Within r2SCAN meta-GGA, 4H-SiC with an a-Si0.6Y0.4O1.54N0.17 overlayer (remark: a learned potential made the glass) is found to have a dielectric layer mass density of 3.484 g/cc and an insulator ε_∞ of 2.921.

Within r2SCAN+rVV10, BeSe(110) (F-43m) on top of ZnS(110) (F-43m) (remark: this method missed its lab check) is found to have a conduction-band edge of BeSe above that of ZnS of 0.51 eV.

Y2BiO2(101) (I4/mmm)/MgTe(10-10) (P63mc) was studied in r2SCAN+rVV10 (remark: this method failed a lab check: work of separation), where its ideal work of separation equals 0.83 J/m2.

Within r2SCAN+rVV10, WSi2(001) (I4/mmm)/W(100) (Pm-3n) is found to have an ideal work of separation of 5.18 J/m2, a shortest interfacial contact distance of 2.42 Å and a work function difference (WSi2 minus W) of -0.50 eV.

a film of crystalline YZrN2 on a-Al2O3, with 2 interfacial O atoms per nm² was studied in r2SCAN meta-GGA (remark: a learned potential made the glass; this method failed its lab check), where its WF_eff equals 4.014 eV.

ZrS3(001) (P21/m) on top of Si2N2O(110) (Cmc21) was studied in r2SCAN+rVV10 with HSE06 band edges, where its valence-band edge of ZrS3 above that of Si2N2O equals -0.13 eV and its conduction-band edge of ZrS3 above that of Si2N2O equals -4.81 eV.

a film of Al3Co on a-ZrO2 was studied in r2SCAN meta-GGA (remark: a learned potential made the glass; this method failed a lab check: effective work function on HfO₂), where its WF_eff equals 3.645 eV.

P-4m2 AlGaAs2(112) [zincblende (110)] on P-4m2 Ga2AsP(100) [zincblende (110)], fit 2 was studied in HSE06 hybrid DFT (remark: not checked against measurements), where its valence-band edge of AlGaAs2 above that of Ga2AsP equals -0.01 eV and its conduction-band edge of AlGaAs2 above that of Ga2AsP equals -0.01 eV.